Within HSE06 on r2SCAN+rVV10 geometries, a free-standing (001) slab of polar orthorhombic (Pca21) ZrO2 with 6 cation layers (polar axis: c, cell: 1x2 (53 Å²), adsorbates: OH⁻ (positive face) and H⁺ (negative face), pairs per cell: 3) (remark: not checked against measurements; includes the effect of the field from its faces' net charge; rough, as the bare film leaves this phase) is found to have an energy change from the bare film (per pair of charges put on the faces, taking up H2O, negative if favorable) of -1.180 eV.
Within one-shot HSE06 on r2SCAN+rVV10 orbitals and geometries, a free-standing (001) slab of polar orthorhombic (Pca21) Hf0.5Zr0.5O2 with 6 cation layers (P ∥ c, Hf/Zr layer-ordered, ε = +1.5% biaxial, 1 OH⁻ on the +P face and 1 H⁺ on the −P face per 27 Å²) (remark: not checked against measurements; rough, as the bare film leaves this phase) is found to have an energy change from the bare film (per pair of charges put on the faces, taking up H2O, negative if favorable) of -0.544 eV.